DFT results

Task: estimate the LAK on r2SCAN geometries result for an O atom (bonded to 2 Ga and 1 Zn; 3.12 Å from the defect) at an O vacancy (charge +2; the missing O was bonded to 2 Ga and 2 Zn; nearest metals Ga at 2.2 Å, Zn at 2.4 Å, Zn at 2.5 Å, Ga at 2.6 Å and Ga at 3.2 Å) in amorphous oxide of Ga and Zn in the atomic ratio 1:1 (remark: such values missed their lab check; a learned potential made the glass; the sign means little, as η is near 1).
Answer: ¹⁷O quadrupole coupling constant (C_Q) -3.97 MHz

Q: What does DD-PBE0 on HSE06 geometries give for a defect pair of a substitutional Mg dopant and a substitutional O dopant in carbon (Fd$\bar{3}$m) (charge +1, spin 3/2, about Cs symmetry, nucleus: C with 4 C at 1.52 to 1.55 Å, 5.38 Å from the atom with the most spin, mean of 2 alike) (remark: the ground state is unsure)?
A: The ¹³C isotropic hyperfine parameter a$_{iso}$ is 9.04 MHz, the b(¹³C) (where A∥ = a + 2b) is 1.76 MHz and the Voronoi spin population of the atom is 0.038 electrons.

Q: What does ωB97X-D3(BJ) give for the gas-phase protolysis Pt(CH3)2(cod) + CH3SH → Pt(CH3S)(CH3)(cod) + CH4 (cod: 1,5-cyclooctadiene)?
A: The length of the first reactant's platinum–carbon bond undergoing reaction is 2.06 Å, the Mayer bond order of the first reactant's reacting platinum–carbon bond is 0.93, the first reactant's Hirshfeld charge on platinum is 0.36 e, the length of the reacting H–S bond in the second reactant is 1.34 Å and the MBO of the reacting H–S bond in reactant 2 is 0.98.

Task: estimate the RPBE result for I trapped at a vacancy in Ni (Fm-3m) (ferromagnetic, I next to 12 Ni).
Answer: partial charge on iodine from Bader analysis -0.03 e, iodine atomic volume V from Bader partitioning 17.9 Å³, atomic magnetic moment of iodine 0.03 μ_B and change in total magnetic moment relative to the perfect crystal -3.4 μ_B